DFT results

DFT (PBEsol) gives La$_{6}$Ge$_{2}$SeS$_{3}$ (space group No. 5) a theoretical bandgap of 0.00 eV.
hybrid DFT (HSE06) gives Hg2Mg4S3Se3 (space group P3m1) a lowest optical phonon frequency at Γ (imaginary shown as negative) of 21.08 cm^-1.
DFT (PBEsol) predicts that Mg$_{2}$Sc$_{2}$Ni (space group No. 139) (-1% biaxial strain in the (001) plane) (remark: without LO-TO splitting) has a top zone-centre optical mode of 273 cm^-1.
PBEsol+SOC predicts that Co$_{7}$Al (space group No. 225) (-0.75% uniaxial strain along [001]) has an average DOS within approximately ±0.2 eV of the Fermi level of 1.393 states/eV per atom, a maximum spin magnetic moment on a single atom of 1.573 Bohr magnetons and a maximum on-site orbital magnetic moment (absolute value) of 0.081 Bohr magnetons.
DFT-LDA gives SnIn$_{2}$Se$_{4}$ (space group No. 166) a bulk elastic modulus of 41 GPa.
DFT-LDA predicts that ScGaAlN$_{3}$ (space group No. 107) (+0.8% uniaxial strain along [001]) has a theoretical direct band gap of 0.731 eV.
DFT-LDA gives ScSnTe (space group No. 129) (at 1 GPa) a volume of 23.3 A^3/atom.
DFT-LDA predicts that A15 V$_{3}$Ga has an average DOS within approximately ±0.2 eV of the Fermi level of 1.802 states/eV per atom.